Ce2Ni4Al3 (Cmce)
functional: DFT-r2SCAN
formation enthalpy: -0.51 eV atom⁻¹

ScBO (P-3m1)
functional: DFT-r2SCAN
formation enthalpy: -2.13 eV atom⁻¹

Y2OsI2 (R-3m)
functional: r2SCAN+rVV10
formation enthalpy: -0.77 eV atom⁻¹

KTh2Ga2Sn2N2 (R-3m)
functional: r2SCAN+rVV10
formation enthalpy: -0.85 eV atom⁻¹

LiNdSe2 (R-3m)
functional: r2SCAN+rVV10
formation enthalpy: -1.92 eV atom⁻¹

Y2MgAl (Fm-3m)
functional: DFT-r2SCAN
formation enthalpy: -0.32 eV atom⁻¹

RuIr (P-6m2)
functional: DFT-r2SCAN
formation enthalpy: -0.03 eV atom⁻¹

Pb2MgZn7Sn2O8 (P1)
functional: r2SCAN+rVV10
formation enthalpy: -1.34 eV atom⁻¹

Mg2PtSi (P63/mmc)
functional: DFT-r2SCAN
formation enthalpy: -0.66 eV atom⁻¹

Y3Pd6Al2 (Im-3m)
functional: DFT-r2SCAN
formation enthalpy: -0.92 eV atom⁻¹

TiTaSb3S4 (P1)
functional: r2SCAN+D4
formation enthalpy: -0.87 eV atom⁻¹

GaGeSb (P-3m1)
functional: r2SCAN+rVV10
formation enthalpy: -0.05 eV atom⁻¹

CuMgVO4 (Imma)
functional: r2SCAN+U
formation enthalpy: -2.19 eV atom⁻¹

Ag2BeGeS4 (Pmn21)
functional: DFT-HSE06
formation enthalpy: -0.51 eV atom⁻¹

In6As2Se5S (P1)
functional: r2SCAN+rVV10
formation enthalpy: -0.57 eV atom⁻¹

Fe7CrMo12O48 (P1)
functional: r2SCAN+U
formation enthalpy: -1.88 eV atom⁻¹

W2CoB2 (Immm)
functional: DFT-r2SCAN
formation enthalpy: -0.42 eV atom⁻¹

BaMg(PO4)F (P21/c)
functional: DFT-r2SCAN
formation enthalpy: -3.15 eV atom⁻¹

Si3SeS5 (C2/m)
functional: r2SCAN+rVV10
formation enthalpy: -0.70 eV atom⁻¹

Cd14GeTe16 (P1)
functional: r2SCAN+rVV10
formation enthalpy: -0.45 eV atom⁻¹

Cd5Be2O7 (C2)
functional: DFT-r2SCAN
formation enthalpy: -1.62 eV atom⁻¹

SrGa2(SeO3)4 (P-1)
functional: DFT-r2SCAN
formation enthalpy: -1.49 eV atom⁻¹

luzonite-type In0.75Ga0.25As (P-43m)
functional: HSE06+D3
formation enthalpy: -0.31 eV atom⁻¹

Y3Co8Ge (P63/mmc)
functional: DFT-r2SCAN
formation enthalpy: -0.15 eV atom⁻¹